Calculated properties

Mo<sub>2</sub>RuCo<sub>5</sub> in Amm2 | revTPSS (remark: doubtful: a missing or small moment may come from starting with too little spin, or none) | density of states within about 0.2 eV of the Fermi level 0.918 states/eV per atom
Cu<sub>2</sub>PbS<sub>2</sub>Te in Imm2, under 1 GPa | HSE | density of states within about 0.2 eV of the Fermi level 0.563 states/eV per atom
ErPdAs<sub>2</sub> in P4/nmm, in the UPdAs<sub>2</sub> lattice | GGA-PBEsol | density of states within about 0.2 eV of the Fermi level 2.261 states/eV per atom | spin polarisation near the Fermi level -71.10 % | largest spin moment on one atom 2.548 μB
D019 WIr3 in P63/mmc, -0.8% biaxial strain in the (11-20) plane | MS2 | density of states within about 0.2 eV of the Fermi level 0.520 states/eV per atom
Pb<sub>2</sub>HfNbSe<sub>6</sub> in P4/mmm | vdW-DF | density of states within about 0.2 eV of the Fermi level 0.458 states/eV per atom
ordered Ti<sub>0.5</sub>Hf<sub>2.5</sub>Ta<sub>2</sub> in P4/mmm | r²SCAN | density of states within about 0.2 eV of the Fermi level 1.588 states/eV per atom | shear modulus (Hill average) 38.03 GPa | Young's modulus (Hill average) 103.9 GPa | elastic constant C11 158.3 GPa | elastic constant C12 132.1 GPa | elastic constant C13 102.1 GPa
Fe2PtNi3 in P4/mmm | r²SCAN | density of states within about 0.2 eV of the Fermi level 0.932 states/eV per atom | spin polarisation near the Fermi level -62.58 % | largest spin moment on one atom 2.948 μB
gamma-manganese sulfide in P6<sub>3</sub>mc, under 2 GPa | BLYP (remark: not the ground state) | density of states within about 0.2 eV of the Fermi level 0.282 states/eV per atom | mean Fermi velocity 1.272 10⁵ m/s | spin polarisation near the Fermi level -67.66 % | largest spin moment on one atom 4.215 μB [measured: MnS (wurtzite, P63mc) at ambient pressure: ordered moment = 5 μB (for Mn)]